Computed values

With DD-r2SCAN, we obtain for Cr_Si in alpha-quartz SiO2 (#154) (net spin moment: 3 μB for charge -1, 4 μB for charge -2, metastable defect configuration for charge -2) (remark: such values missed their lab check) an emission FWHM at 0 K for hole capture in charge state -2 of 0.66 eV.

With ωB97X-D3(BJ), we obtain for gaseous SnCl3(acac)⁺ (doublet, cation of: (acetylacetonato)trichlorotin) a shortest Sn–Cl bond length (central atom to ligand) of 2.258 Å, a maximum Sn–Cl distance (central atom to ligand) of 2.270 Å, a shortest Sn–O bond length (central atom to ligand) of 2.146 Å, a maximum Sn–O distance (central atom to ligand) of 2.331 Å, a smallest Cl–Sn–Cl valence angle of 105 ° and a largest Cl–Sn–Cl bond angle of 127 °.

Calculations on a self-supporting film (orientation (010), thickness 1.17 nm) of NiSi (#62) (7 layers of atoms, upper face decorated with ordered hydrogen adatoms (3.5 nm⁻²), J ∥ [100], T = 300 K) with PBEsol on rescaled r2SCAN geometries (remark: not checked against measurements) yield a ballistic conductance per unit width G/W of 7.54 G₀/nm, an area-specific ballistic conductance G_bal/A of 0.502 ×10¹⁵ S/m², a Sharvin conductance per unit area relative to the bulk value of 0.767, a bulk-normalized conductivity (CRTA, same τ as bulk) of 0.490 and a ballistic conductance normalised by that of the bare film for the same transport direction of 0.836.

With r2SCAN-D4//rev-vdW-DF2, we obtain for the sublimation Nb2Cl10(s) → Nb2Cl10(g) (molecular crystal, space group C2/m, 3 formula units per primitive cell) (remark: the same calculation in rev-vdW-DF2 missed its lab check on differences between like compounds) an energy of sublimation in the static-lattice approximation of 97.2 kJ/mol, a molar sublimation enthalpy Δ_subH_m(298 K) of 92.1 kJ/mol and a D4 dispersion correction to the static sublimation energy of 63.7 kJ/mol.

Calculations on a 6-atom Fe cluster on monolayer MoS2 (lowest form found, unreacted with the surface) with PBEsol (remark: the same calculation in r2SCAN+rVV10 missed its lab check) yield an energy gain per atom on clustering of isolated adatoms (positive if clustering is favourable) of 0.90 eV, an excess energy per atom relative to the bulk metal of 1.89 eV and a binding energy per atom relative to free atoms (positive = bound) of 3.77 eV.

Calculations on W on Hf's site next to interstitial H in HfZrO4 (Pc) (an ordered alloy, in its lowest form at each charge) with DD-r2SCAN (remark: the supercell may bias an open shell's anisotropy; not checked against measurements) yield a rate of change of formation energy with (001) in-plane biaxial tensile strain at charge 0 of 0 meV/% and a formation energy change per unit tensile strain under [100] uniaxial stress, defect charge 0 of 14 meV/%.

Calculations on tetragonal ZrO2 (P42/nmc) whose cation sites are 12.5% Gd and 6.25% Si and whose O sites are 3.12% vacant for charge compensation (zero pressure, one Zr26Gd4Si2O62 SQS) with HSE06 (remark: not checked against measurements; the tetragonal cell is distorted, and is tetragonal only on average) yield a shortest cell edge in the pseudocubic setting of 5.102 Å, an intermediate axis length of the pseudocubic unit cell of 5.150 Å and a longest pseudocubic lattice parameter of 5.165 Å.

With r2SCAN, we obtain for C segregated to the coincidence interface between Rh(111) and TiN(001) (1.00 nm² of interface per solute atom, surface cell ratio 16:11, relative rotation 4.3°, residual TiN strain 2.4% / -0.8%) (remark: this method missed its lab check; an idealized interface, with no sites tried inside the TiN; the host has moments that may be an artifact) a free-surface minus interface segregation energy per solute atom (Rice-Wang, negative = embrittling), with the solute on the TiN fracture surface of 1.85 eV and a ΔW_sep (solute on the TiN fracture surface) of 0.30 J m-2.

With PBEsol on HSE06 geometries, we obtain for interstitial H next to interstitial H in 4H-SiC (P63mc) (4H polytype, charge -1, spin 1/2, about C1 symmetry, nucleus: Si with 1 H at 1.81 Å and 4 C at 1.89 to 1.94 Å, 3.88 Å from the atom with the most spin) (remark: this charge is never the stable one) an atomic spin population (Voronoi partitioning) of 0.026 electrons.

With r2SCAN molecular dynamics, we obtain for a primary knock-on nitrogen atom in Si3N4 (β-Si3N4 structure, on a threefold axis, bonded to 3 Si, 182-atom cell at 0 K, kicked along [-0.81 1 -0.19 -0.42], 18° from pointing at a bonded neighbour, on a line that passes 0.6 Å from the Si atom 1.6 Å ahead, one trajectory after a recoil of 32.6 eV) a number of surviving N vacancies of 1, a number of surviving Si vacancies of 0.00, a final N_int + N_off-site + N_antisite of 2, a number of atoms relocated to another lattice site of their own species of 0.00 and a final displacement of the primary knock-on atom of 3.1 Å.

Calculations on interstitial O in wurtzite ZnO (P63mc) (charge +1, C1 symmetry, local vibrational mode: the only one, mainly a stretch of O-O) with HSE06 at r2SCAN's lattice (remark: its lab check passed, but had no case like this) yield a harmonic frequency of 1283 cm^-1.

With r2SCAN+rVV10, we obtain for polar orthorhombic (Pca21) ZrO2 with Sr on 6.25% of the cation sites and Mo on 6.25% of the cation sites (fully relaxed, one Zr28Sr2Mo2O64 special quasirandom structure (SQS), single-domain, x_1 along the long axis and x_3 along P, with P referenced to fluorite) (remark: not checked against measurements) an elastic tensor component C44 of 74 GPa, an elastic tensor component C55 of 67 GPa and an elastic tensor component C66 of 103 GPa.

With r2SCAN, we obtain for an O atom (bonded to 2 In, 1 Ga and 1 Zn; 3.05 Å from the defect) at interstitial H (charge -1; as H on metal; nearest metals In at 1.7 Å, Zn at 1.9 Å, Ga at 2.3 Å, Ga at 2.9 Å and In at 3.3 Å) in amorphous 1:3:2 indium-gallium-zinc oxide (remark: such values missed their lab check; a learned potential made the glass; usually not the lowest form at this charge) a ¹⁷O C_Q of 4.26 MHz and an asymmetry ηQ of the quadrupole coupling tensor of 0.32.

With transition-state theory on ωB97M(2)//PBE0-D3(BJ), we obtain for the gas-phase reaction TaHCl4 → TaCl3 + HCl (remark: not checked against measurements; the program warned about an electronic state) a log10(k∞/s⁻¹) at 200 °C of -12.8, a log10(k∞/s⁻¹) at 300 °C of -8.2 and a log10(k∞/s⁻¹) at 400 °C of -5.0.

Calculations on a short-circuited Ag(111)/Hf0.5Zr0.5O2(111)/Ag(111) capacitor with the film in the ferroelectric Pca2_1 phase (film thickness 6 cation planes, chemically ordered alloy, face-centered cubic silver strained in-plane to match the film, atomically sharp interfaces, single-domain state, P measured from cubic fluorite) with r2SCAN+rVV10 (remark: not checked against measurements; the electrode is strained by up to 6.6%; an electrode reconstructed) yield a P⊥(mid-film)/P⊥(bulk) of 77 %.

Calculations on C_i-C_i in C (#227) (ground-state structure at each charge state q) with r2SCAN yield a defect relaxation volume for q = 0 of 19.6 Å^3, a lowest (most negative or least positive) strain derivative of the formation energy among defect orientations, (001) biaxial tension, q = 0 of -1167 meV/%, a maximum dE_f/dε over defect orientations for biaxial tensile strain in the (001) plane, charge state 0 of -640 meV/%, a dE_f/dε for uniaxial stress ∥ [110] (ε > 0 in tension, q = 0, min. over orientations) of -638 meV/% and a rate of change of the formation energy with uniaxial-stress tensile strain along [110], q = 0, highest value over orientations of -149 meV/%.

With r2SCAN+rVV10, we obtain for o-HfO2 (Pca2₁, polar) ((111) film at +2% in-plane biaxial strain, single-domain switching via the tetragonal structure) (remark: the tetragonal structure is no minimum here, so the path may pass by others) a V/N_cation at the transition state of 33.61 Å^3 and a computed band gap (at the transition state) of 5.21 eV.

Calculations on a single adsorbed cobalt atom on a pseudomorphic cobalt double layer supported on Cu(100) with transition-state theory on RPBE with PBEsol's prefactor (remark: not checked against measurements; the added element's arrangement is assumed; the prefactor is assumed, and may be tenfold off) yield a rate per path of the adatom exchange mechanism with a surface-layer atom at 25 °C of 0.14 s⁻¹, a rate per path of the adatom exchange mechanism with a surface-layer atom at 100 °C of 68 s⁻¹, a rate per path of the adatom exchange mechanism with a surface-layer atom at 250 °C of 81000 s⁻¹ and a rate per path of the adatom exchange mechanism with a surface-layer atom at 400 °C of 4.1e+06 s⁻¹.

Calculations on aqueous-phase H2O2 oxidation of the Ge-H bond in the GeH(GeH3)2-H cluster model of Ge (4 additional explicit water molecules, 1 M etchant, single-step oxidation) with r2SCAN-D4/SMD//B3LYP-D4 (remark: this method missed its lab check; B3LYP-D4 and ωB97M-V disagree, so the saddle may be misplaced; ωB97M-V's barriers for Ge and SiGe are far above those from measured etch rates) yield a ΔG‡(25 °C, largest rise from reactants or any earlier minimum) of 88.4 kJ/mol and a log10 of the Eyring rate constant per bond (s⁻¹) at 25 °C and 1 M etchant of -2.7.

With PBE0-D3(BJ) on r2SCAN+rVV10 geometries, we obtain for the reaction Si-OH + H2 → Si-H + H2O of one molecule with one Si-OH bond in amorphous SiO2 network averaging 1/6 OH group per Si atom (model stoichiometry Si36O75H6) (r(Si–O) = 1.62 Å, θ(Si–O–H) = 114°, one bond selected for low ETS, attacked Si CN = 4 (O), leaving O CN = 1 (H) + 1 (Si)) (remark: barely checked against measurements; the glass is a bond-switching model; probably about 0.2 eV too low, to judge by coupled cluster on molecules; the highest of 2 saddles) a transition-state energy relative to the gas-phase molecule and pristine glass of 2.15 eV and an activation energy Ea from the lowest-energy pre-reaction state at the bond of 2.29 eV.

With r2SCAN+rVV10, we obtain for a free-standing wurtzite (P6_3mc) GaN(10-10) slab with 6 cation layers ((2×1) surface cell of 33 Å², 3 H2O adsorbed per side) (remark: not checked against measurements) an avg. Bader charge of surface O (CN = 3) of -1.31 e, an average metal–OH bond length of surface μ_1-OH of 1.81 Å and an average net charge from Bader analysis of surface OH coordinated to 1 metal center of -0.66 e.

Calculations on Ir(CO)3 adsorbed on Ir(211) with rev-vdW-DF2 yield a shortest bond between an Ir atom of the adsorbate and an Ir atom of the surface of 2.76 Å, a shortest adsorbate-to-substrate C–Ir bond distance of 2.04 Å, a r_max(Ir–C), adsorbate-internal bonds of 2.05 Å and a r_max(C–O), adsorbate-internal bonds of 1.18 Å.

Calculations on Ni4Au2Si7 (#12) (relaxed using the r2SCAN functional, b the shortest axis and a the longest) with HSE06 + Boltzmann transport with a constant mean free path (remark: the same calculation in r2SCAN missed its lab check; so anisotropic that a polycrystal's value can lie far from the mean) yield an apparent carrier concentration from the magnitude of the mean Hall coefficient at 295 K of 0.747 ×10²² cm⁻³ and a μ_Hall/ℓ (T = 295 K, MFP ℓ in nm) of 3.38 cm²/(V s).

With LAK ΔSCF on r2SCAN geometries, we obtain for a Zr atom (bonded to 6 O at 2.05 to 2.15 Å; 3.5 Å from the defect's centre; 3.4 Å into the monoclinic ZrO2(010) from the electrode's outer plane) at La on Zr's site (2.8 Å into the monoclinic ZrO2(010) from the electrode's outer plane) in a stack of monoclinic ZrO2(010) between TiN(001) electrodes with 5.5 more O per nm² (remark: atoms' shifts narrowly missed their lab check; one small model of the interface; includes a wider rearrangement of the stack; without the defect, a final state screened by an electron from the metal, up to 1 eV under the poorly screened one; a final state screened by an electron from the metal, up to 1 eV under the poorly screened one) an EB(Zr 3d, with defect) − EB(Zr 3d, same atom without defect) of -0.20 eV.